{"compound": "NiAs-type BiNi", "space_group": "P63/mmc", "system": "(10-10) surface, 3.6 Å film", "method": "DFT-PBEsol", "mean density of states in a window of roughly ±0.2 eV centred on E_F [states/eV per atom]": 1.319}
{"compound": "Na", "space_group": "P63/mmc", "system": "(0001) surface, 6.2 Å film", "method": "r2SCAN+D3(BJ)", "mean density of states in a window of roughly ±0.2 eV centred on E_F [states/eV per atom]": 0.460}
{"compound": "NiSnSb2", "space_group": "R3m", "method": "DFT-PBE", "mean density of states in a window of roughly ±0.2 eV centred on E_F [states/eV per atom]": 0.692, "Fermi-surface average of v_F [10⁵ m/s]": 5.082, "VRH shear modulus G [GPa]": 7.88, "Hill-averaged Young's modulus [GPa]": 22.47, "stiffness matrix element C11 [GPa]": 67.19, "stiffness matrix element C12 [GPa]": 49.00}
{"compound": "C16 Zr2Fe", "method": "DFT-r2SCAN", "mean density of states in a window of roughly ±0.2 eV centred on E_F [states/eV per atom]": 0.838}
{"compound": "In", "space_group": "Im-3m", "method": "LDA (VWN)", "mean density of states in a window of roughly ±0.2 eV centred on E_F [states/eV per atom]": 0.471, "Fermi-surface average of v_F [10⁵ m/s]": 14.39}
{"compound": "Na6ZnSn2", "space_group": "C2/m", "system": "(010) surface, 8.1 Å film", "method": "DFT (LDA)", "mean density of states in a window of roughly ±0.2 eV centred on E_F [states/eV per atom]": 0.401}
{"compound": "Mo3CrN4 (10-10) surface", "space_group": "P-3m1, No. 164", "system": "film thickness 9.8 Å", "method": "DFT (LDA)", "remark": "doubtful", "mean density of states in a window of roughly ±0.2 eV centred on E_F [states/eV per atom]": 0.585}
{"compound": "Mo3Ag2 (100) surface", "space_group": "C2/m, No. 12", "system": "film thickness 6.8 Å", "method": "DFT-r2SCAN", "mean density of states in a window of roughly ±0.2 eV centred on E_F [states/eV per atom]": 0.963}
{"compound": "NbW", "space_group": "Cmme, No. 67", "method": "DFT-PBE", "mean density of states in a window of roughly ±0.2 eV centred on E_F [states/eV per atom]": 0.648}
{"compound": "monoclinic WP2 (100) surface", "system": "film thickness 3.7 Å", "method": "DFT-PBEsol", "mean density of states in a window of roughly ±0.2 eV centred on E_F [states/eV per atom]": 0.463}
{"compound": "tetragonal FeTe", "system": "sheet, N = 3 layers", "method": "PBE+D3(BJ)", "mean density of states in a window of roughly ±0.2 eV centred on E_F [states/eV per atom]": 0.585, "spin polarisation of the electronic states near the Fermi level [%]": 12.84, "highest spin magnetic moment among all atomic sites [μ_B]": 2.097}
{"compound": "C11b MoSi2", "method": "DFT (LDA)", "mean density of states in a window of roughly ±0.2 eV centred on E_F [states/eV per atom]": 0.090}
{"compound": "TiPtSi2 (010) surface", "space_group": "Pmn21, No. 31", "system": "film thickness 16.4 Å", "method": "DFT-r2SCAN", "mean density of states in a window of roughly ±0.2 eV centred on E_F [states/eV per atom]": 0.424}
{"compound": "orthorhombic PtSi (100) surface", "space_group": "Pnma, No. 62", "system": "film thickness 16.8 Å", "method": "DFT-PBEsol", "remark": "doubtful: the k-mesh, or the interpolation on it, may be too coarse", "mean density of states in a window of roughly ±0.2 eV centred on E_F [states/eV per atom]": 0.312}
{"compound": "Ti2Ni2GeSi (100) surface", "space_group": "Pmn21, No. 31", "system": "film thickness 3.7 Å", "method": "DFT-PBE", "mean density of states in a window of roughly ±0.2 eV centred on E_F [states/eV per atom]": 0.905}
{"compound": "Ti", "space_group": "Fm-3m", "method": "DFT-r2SCAN", "mean density of states in a window of roughly ±0.2 eV centred on E_F [states/eV per atom]": 1.569, "Fermi-surface average of v_F [10⁵ m/s]": 3.473}
{"compound": "Pd4ZnAl (100) surface", "space_group": "Pmn21, No. 31", "system": "film thickness 4.1 Å", "method": "DFT-PBE", "remark": "doubtful", "mean density of states in a window of roughly ±0.2 eV centred on E_F [states/eV per atom]": 0.387}
{"compound": "Ba2N (11-20) surface", "space_group": "R-3m, No. 166", "system": "film thickness 11.8 Å", "method": "DFT-PBEsol", "mean density of states in a window of roughly ±0.2 eV centred on E_F [states/eV per atom]": 0.407}
{"compound": "RuCoSi2 (110) surface", "space_group": "P4/mmm, No. 123", "system": "film thickness 8.2 Å", "method": "DFT (LDA)", "mean density of states in a window of roughly ±0.2 eV centred on E_F [states/eV per atom]": 0.411}
{"compound": "face-centered cubic Au (111) surface", "system": "film thickness 11.8 Å", "method": "r2SCAN+D3(BJ)", "mean density of states in a window of roughly ±0.2 eV centred on E_F [states/eV per atom]": 0.286}
{"compound": "MnFe2Co (110) surface", "space_group": "P4mm, No. 99", "system": "film thickness 3.9 Å", "method": "DFT-PBEsol", "mean density of states in a window of roughly ±0.2 eV centred on E_F [states/eV per atom]": 1.220, "spin polarisation of the electronic states near the Fermi level [%]": -39.72, "highest spin magnetic moment among all atomic sites [μ_B]": 3.369}
{"compound": "ThGaSi (100) surface", "space_group": "I-4m2, No. 119", "system": "film thickness 8.3 Å", "method": "DFT-PBEsol", "mean density of states in a window of roughly ±0.2 eV centred on E_F [states/eV per atom]": 0.636}
{"compound": "MgO", "system": "(001) film, ca. 8 Å thick, outermost magnesium exchanged for nickel", "method": "DFT-PBEsol", "mean density of states in a window of roughly ±0.2 eV centred on E_F [states/eV per atom]": 0.308, "spin polarisation of the electronic states near the Fermi level [%]": -53.11, "highest spin magnetic moment among all atomic sites [μ_B]": 1.377}
{"compound": "Ti2VCN2", "space_group": "P3m1", "system": "(11-20) surface, 5.9 Å film", "method": "DFT-r2SCAN", "mean density of states in a window of roughly ±0.2 eV centred on E_F [states/eV per atom]": 0.520}
{"compound": "TaNb2CN2 (010) surface", "space_group": "Immm, No. 71", "system": "film thickness 4.4 Å", "method": "DFT-PBE", "mean density of states in a window of roughly ±0.2 eV centred on E_F [states/eV per atom]": 0.456}
{"compound": "LuNi2B2C (100) surface", "space_group": "I4/mmm, No. 139", "system": "film thickness 5.1 Å", "method": "PW91", "mean density of states in a window of roughly ±0.2 eV centred on E_F [states/eV per atom]": 0.519}
{"compound": "Fe2P-type Pt2Ge (10-10) surface", "system": "film thickness 17.7 Å", "method": "DFT-PBE", "mean density of states in a window of roughly ±0.2 eV centred on E_F [states/eV per atom]": 0.277}
{"compound": "Rh2SiGe (010) surface", "space_group": "Pmc21, No. 26", "system": "film thickness 19.3 Å", "method": "DFT-PBE", "mean density of states in a window of roughly ±0.2 eV centred on E_F [states/eV per atom]": 0.347}
{"compound": "LaMn2Si2", "space_group": "I4/mmm", "system": "(101) surface, 3.7 Å film", "method": "DFT (LDA)", "mean density of states in a window of roughly ±0.2 eV centred on E_F [states/eV per atom]": 1.016, "spin polarisation of the electronic states near the Fermi level [%]": -14.34, "highest spin magnetic moment among all atomic sites [μ_B]": 3.290}
{"compound": "WMo4", "space_group": "Fmmm", "system": "(010) surface, 4.4 Å film", "method": "DFT-PBE", "mean density of states in a window of roughly ±0.2 eV centred on E_F [states/eV per atom]": 0.985}
{"compound": "hcp Fe", "method": "DFT-PBE", "mean density of states in a window of roughly ±0.2 eV centred on E_F [states/eV per atom]": 1.270, "Fermi-surface average of v_F [10⁵ m/s]": 3.493}
{"compound": "HfTaSSe3", "space_group": "Cm, No. 8", "system": "sheet, N = 2 layers", "method": "vdW-DF", "mean density of states in a window of roughly ±0.2 eV centred on E_F [states/eV per atom]": 0.356}